Crystal, Symmetry, System, Theory, Remark, Result
amorphous SiO2 with OSiMe3 and OH coverages of 2.1 and 2.1 nm⁻² respectively, -, "recoil ejection of OH from the surface, recoil: 8.33 eV to whole OH, direction: outward normal, surface attachment: 1 O-Si bond, depth of group's O below highest atom: 4.09 Å, cell: 1.45 nm², temperature: 0 K, one trajectory", r2SCAN molecular dynamics, "may be off, as the trajectory didn't conserve energy well; a learned potential made the glass", outward z-displacement of OH at time 5.64 fs 0.54 Å; outward z-displacement of OH at time 11.57 fs 1.03 Å; outward z-displacement of OH at time 19 fs 1.55 Å; outward z-displacement of OH at time 27.68 fs 2.01 Å; outward z-displacement of OH at time 42.63 fs 2.54 Å; outward z-displacement of OH at time 68.13 fs 3.01 Å
gaseous GeH2(C2H4), -, name: (ethylene)dihydridogermanium, G0W0@ωB97X-D3(BJ)//ωB97X-D3(BJ), not checked against measurements, "IE of occupied level 8, numbered from the top with degenerate levels merged 20.3 eV; IE of occupied level 9, numbered from the top with degenerate levels merged 25.3 eV"
"Ti/2H-WSe2 (adatom on a free-standing monolayer, ε_xx = ε_yy = +2%)", -, -, hybrid DFT (HSE06), a charge is only barely stable, stable charge state at midgap Fermi level 0.00 e; largest stable q (signed) 2 e; lowest thermodynamically stable charge state 0.00 e
the reaction CH3CH2OH* → CH3CH2O* + H* on Ir(111) precovered with 7.8 CO per nm², -, 1.03 nm² cell, harmonic transition-state theory on optB88-vdW//rev-vdW-DF2, "the same calculation in rev-vdW-DF2 missed its lab check on clean surfaces' barriers; the layer rearranges into a higher form than its reference, and a lower one may exist", "200 °C forward rate constant, log10(k/s⁻¹) 6.0; 300 °C forward rate constant, log10(k/s⁻¹) 7.1; 400 °C forward rate constant, log10(k/s⁻¹) 7.9; log10 of the backward rate constant in site⁻¹ s⁻¹ at 300 °C and unit coverages 8.4"
theta-Al2O3, C2/m, "F on O's site next to Ga on Al's site, charge 0, spin 1/2, on the Al site with 4 O at a mean 1.77 Å and the O site with 3 Al at a mean 1.83 Å, about Cs symmetry, nucleus: Al with 6 O at 1.82 to 2.02 Å, 3.25 Å from the atom with the most spin, mean of 2 alike", DD-PBE0 on HSE06 geometries, this charge is never the stable one; the isotropic part lacks core polarization, isotropic component of the aluminum-27 hyperfine interaction 19.8 MHz; b(²⁷Al) = (A_∥ − A_iso)/2 1.09 MHz
orthorhombic Ta3N5, Cmcm, "substitutional Re impurity at the Ta site, 8f Wyckoff site, 6 N neighbours, mean distance 2.09 Å", DFT (r2SCAN), this charge state isn't settled, "nearest-neighbour distance d_NN of Re (neighbour: N), charge -1 1.96 Å; distance of the Re atom from the lattice site, charge -1 0.02 Å; nearest-neighbour distance d_NN of Re (neighbour: N), charge -2 1.93 Å; distance of the Re atom from the lattice site, charge -2 0.30 Å"
AlN, -, "Be–Sc defect pair (Be_{Al}–Sc_{Al}), charge 0, spin 1/2, about C1 symmetry, nucleus: Sc with 4 N at 2.04 to 2.08 Å, part of the defect, 3.78 Å from the atom with the most spin", r2SCAN on HSE06 geometries, -, site spin magnetisation (Voronoi-cell integration) -0.001 electrons
the sublimation Er2(C2H12B2N)6(s) → Er2(C2H12B2N)6(g) (C2H12B2N has SMILES [BH3-][N+]([BH3-])(C)C), -, "molecular crystal, space group Pna21, 4 formula units per primitive cell, an ordered model of a disordered crystal", rev-vdW-DF2, this method missed its lab check on differences between like compounds; this functional's sublimation energies depend on the pseudopotentials, energy of sublimation in the static-lattice approximation 210.6 kJ mol⁻¹; heat of sublimation at 298 K (approximated as static energy − 2RT) 205.7 kJ mol⁻¹; E(unrelaxed isolated molecule) − E(crystal per molecule) 217.1 kJ mol⁻¹; intramolecular energy change on going from the crystal conformation to the relaxed gas-phase conformation -6.5 kJ mol⁻¹
a single Ni adatom at a close-packed step of Rh(100), -, -, DFT-PBEsol, the same calculation in r2SCAN+rVV10 missed its lab check on metal adatoms, "adatom adsorption energy at the lower step edge, referenced to the isolated atom (negative if bound) -5.332 eV"
a vacancy of In beside an adatom of H in free-standing monolayer InSe, -, -, r2SCAN+rVV10 + spin-orbit coupling, such values missed their lab check, (-/0) acceptor level above the valence band 2.09 eV; (-/0) acceptor level below the conduction band -0.04 eV; ε(0/-1) vs. vacuum -4.15 eV; (2-/-) double acceptor level above the valence band 2.36 eV; (2-/-) double acceptor level below the conduction band -0.31 eV; ε(-1/-2) vs. vacuum -3.88 eV
In in place of one Ti atom 2.2 Å below the TiN(100) surface, -, -, rev-vdW-DF2, this method missed its lab check on pure metals, E_form(In_Ti) with respect to InH3(g) − 3/2 H2(g) and solid Ti 4.36 eV; energy of segregation from the corresponding site 4.2 Å deep to this site (negative if favorable) 0.18 eV
monoclinic Ga2O3, -, "Fe–H defect pair (Fe_{Ga}–H_{i}), Ga site, CN = 6 (O), d_avg = 2.00 Å, M = 4 μB (q = +2), 5 μB (q = +1)", DFT (r2SCAN), "the pair isn't bound at some charges; such barriers missed their lab check, and real ones can be far lower", "classical electron trapping barrier from configuration-coordinate potential energy curves, defect charge +2 before capture 0.60 eV"
decomposition of SiHCl3* into SiCl3* and H* over Si-terminated C54 TiSi2(111) with CH3 preadsorbed at 8.8 × 10¹⁴ cm⁻², -, simulation cell of 1.36 nm² in the surface plane, harmonic transition-state theory on RPBE//rev-vdW-DF2, "the surface itself rearranges; the barrier may be too high, as the path starts above the reactants' lowest state; the layer rearranges into a higher form than its reference, and a lower one may exist; may include a further rebuilding of the surface; a lower path, on which other bonds change too, may exist; the barrier may be too low, as DFT didn't follow the whole path; may be too fast, as any rise to the separated fragments isn't counted; the reactant is unbound in this method, so this means little", "200 °C forward rate constant, log10(k/s⁻¹) -6.9; 300 °C forward rate constant, log10(k/s⁻¹) -3.4; 400 °C forward rate constant, log10(k/s⁻¹) -1.0"
amorphous indium-gallium oxide (1:5 In:Ga), -, "O atom (bonded to 1 In and 2 Ga; 3.61 Å from the defect) at an O vacancy (charge 0; the missing O was bonded to 3 Ga; nearest metals Ga at 1.9 Å, Ga at 2.2 Å, Ga at 2.4 Å, Ga at 2.6 Å and Ga at 3.9 Å)", HSE06 on r2SCAN geometries, such values missed their lab check; a learned potential made the glass, ¹⁷O quadrupolar coupling constant C_Q 4.66 MHz
Hf on Se's site in free-standing monolayer 2H-MoSe2, -, -, hybrid DFT (HSE06), -, stable charge state at midgap Fermi level 0.00 e; largest stable q (signed) 1 e; lowest thermodynamically stable charge state 0.00 e
interstitial Ir in a-SiCN:H with 21 at.% H, -, "energetically preferred site of each cell, arithmetic mean over cells", HSE06 on r2SCAN geometries, "not checked against measurements; the glass is a bond-switching model; the guest binds to a flaw of the glass in some cells; a charge between them is left out, as it didn't stay on the guest", (-/+) transition level above the valence band 2.24 eV
rutile GeO2, P4_2/mnm, substitutional Gd impurity at the Ge site, r2SCAN with HSE06 band edges + a polaron self-interaction correction, such peaks were too low in GaN; this method missed its lab check on levels, emission peak energy for radiative electron capture in charge state 0 1.81 eV
the reaction H2O* → OH* + H* on Ru(10-15) precovered with 1.8 (Cp) per nm², -, 1.69 nm² cell, optB88-vdW//rev-vdW-DF2, the same calculation in rev-vdW-DF2 missed its lab check on clean surfaces' barriers; any barrier to entering the layer is left out, apparent activation energy relative to the gas-phase reactant -0.03 eV
amorphous Ga-Zn oxide (Ga:Zn = 2:1), -, "O atom (bonded to 2 Ga and 2 Zn; 2.95 Å from the defect) at interstitial H (charge -1; as H on metal; nearest metals Ga at 1.5 Å, Zn at 2.4 Å, Ga at 2.5 Å, Ga at 2.9 Å and Ga at 3.3 Å)", LAK on r2SCAN geometries, such values missed their lab check; a learned potential made the glass; usually not the lowest form at this charge, ¹⁷O quadrupolar coupling constant C_Q 2.87 MHz
bare (111) slab of bixbyite-phase In2O3, -, "C atom (bonded to H and 2 C) of intact adsorbed acetylacetone (enol), at a coverage of 0.56/nm²", PBEsol ΔSCF on r2SCAN+rVV10 geometries, "not checked against measurements; at best metastable, as a reacted form is lower", shift in carbon 1s binding energy from that of carbon bonded to hydrogen and 2 carbon atoms in acetylacetone vapour -1.45 eV
cubic Sc2O3, -, "missing Sc atom, Sc site, CN = 6 (O), d_avg = 2.12 Å, M = 1 μB (q = +2), 0 μB (q = +1)", DFT (r2SCAN), the same atoms are lower as another defect; the spin is unsure; may be a broken-symmetry spin state, offset ΔQ of the potential energy curve minima for charge states +2 and +1 1.75 amu^½ Å; maximum atomic displacement between charge states +2 and +1 0.14 Å
"aqueous Si-Si bond cleavage of Si(OH)2-Si by water with H3PO4 assisting, ten-atom silicon cage capped with H, edge site, as on the (100) face (cluster model)", -, "1 M etchant, 3 more waters treated explicitly, associative channel", ωB97M-V/C-PCM//B3LYP-D4, this method missed its lab check, Gibbs free energy of the product complex relative to the separated reactants at 25 °C -65.5 kJ mol⁻¹
Pd-doped W(110) (one substitutional Pd in the topmost layer), -, -, RPBE on rescaled rev-vdW-DF2 geometries, the same calculation in rev-vdW-DF2 missed its lab check on pure metals, "substitutional formation energy E_form (Pd supplied by solid palladium, W removed to solid tungsten) -0.31 eV; energy of segregation from the corresponding site 4.4 Å deep to this site (negative if favorable) -1.56 eV"
Ta2AlC, P63/mmc, Mn migration by the interstitial mechanism, PBEsol on r2SCAN geometries, -, Mn magnetic moment in the lowest-energy configuration 1.47 μB
"In-Ga-Zn oxide (amorphous, 2:3:1 metal atomic ratio)", -, "O atom (neighbours Ga at 1.85 Å (which has 4 O), In at 2.19 Å (6 O), In at 2.43 Å (5 O), In at 2.50 Å (6 O); 2.85 Å from the defect) at interstitial H (charge -1; as H on metal; nearest metals In at 1.7 Å, In at 3.0 Å, Ga at 3.1 Å, Ga at 3.3 Å and Ga at 3.6 Å)", DFT (r2SCAN), "not checked against measurements; a learned potential made the glass; usually not the lowest form at this charge; without the cell's charged background, about 0.2 eV higher per unit of positive charge; with the core hole its sign may differ", "initial-state contribution to the O 1s binding energy shift from the average over O atoms in the defect-free film -0.06 eV; O 1s BE shift (initial state only, same atom, defective minus pristine) -0.36 eV"
monoclinic HfO2, P21/c, "Mg on Hf's site next to Ta on Hf's site, charge -2, spin 1/2, about C1 symmetry, nucleus: O with 1 Hf at 1.97 Å, 1 Ta at 1.99 Å and 1 Mg at 2.15 Å, 1.99 Å from the atom with the most spin", PBEsol on HSE06 geometries, -, isotropic hyperfine parameter a for ¹⁷O 4.97 MHz; ¹⁷O dipolar hyperfine coupling T (A∥ = a_iso + 2T) -2.91 MHz; eQV_zz/h at the ¹⁷O nucleus -1.50 MHz; site spin magnetisation (Voronoi-cell integration) 0.039 electrons
HfZrO4, Pc, "La on Zr's site next to Sr on Hf's site, polar orthorhombic phase, Hf and Zr in alternate (001) planes, charge -1, atom: O with 1 O at 1.49 Å, 1 Hf at 2.10 Å, 1 Sr at 2.40 Å, 1 La at 2.53 Å and 1 Zr at 2.56 Å, 2.4 Å from the defect", HSE06 ΔSCF on r2SCAN geometries, such values missed their lab check, O 1s core-level shift relative to the same site in the perfect crystal 2.78 eV; ΔE_B(O 1s) relative to the perfect-crystal O site average 2.54 eV
V2AlC, P63/mmc, In on C's site, PBEsol on r2SCAN geometries, not checked against measurements, "defect formation energy of dissolved In, carbon chemical potential from diamond, In from its bulk 8.96 eV"
O vacancy near the interface of HfO2/SiO2 on Si(001) (model 2), -, "d = 3.1 Å on the amorphous HfO2 side of interface 3 (second SiO2/HfO2 interface), coordinated by 3 Hf", hybrid DFT (HSE06), one site in one model; a nearby site is lower; a lower state of another sort isn't counted; includes a wider rearrangement of the stack; not converged with the cell's size; a lower structure may be missing; this method missed its lab check, effective correlation energy U_eff at charge state +1 0.42 eV
"MFM capacitor at V = 0 (film: Pca21 Hf0.5Zr0.5O2 (001), both electrodes: Mo (110))", -, "8 cation planes thick, ordered alloy, bcc Mo strained to fit the film, abrupt single-domain model, polarization counted from cubic fluorite, with 1/2 F added for each outermost cation at its top interface, at the bottom electrode", PBEsol on r2SCAN+rVV10 geometries, the same calculation in r2SCAN+rVV10 missed its lab check; includes any change in the interface's bonding, ΔΦ_B for electrons (P away from electrode − P toward electrode) -0.02 eV
fluorite CaF2, -, "Y–vacancy defect pair (Y_{Ca}–v_{F}), lowest-energy structure taken separately for each charge", hybrid DFT (HSE06), the supercell may bias an open shell's anisotropy; not checked against measurements, "defect level E(+1/0) − E_v, hydrostatic strain with ΔV/V₀ = -1.5% 7.660 eV; defect level E(+1/0) − E_v, hydrostatic strain with ΔV/V₀ = +1.5% 7.616 eV; thermodynamic transition level +1/0 above the valence band edge for -2% biaxial strain on (001), in the most stable defect orientation 7.619 eV; thermodynamic transition level +1/0 above the valence band edge for +2% biaxial strain on (001), in the most stable defect orientation 7.485 eV; (+1/0) charge transition level above the VBM at -1% strain under uniaxial stress along [110], most favorable defect orientation 7.635 eV; (+1/0) charge transition level above the VBM at +1% strain under uniaxial stress along [110], most favorable defect orientation 7.615 eV"
wurtzite-type Zn0.67Mg0.33O substituted with sodium on 8.33% of the cation sites and compensating oxygen vacancies on 4.17% of the oxygen sites, -, "stress-free, Zn28Mg16Na4O46 SQS supercell, one configuration", DFT-PBEsol, not checked against measurements, thickness-mode electromechanical coupling coefficient kt² 14.7 %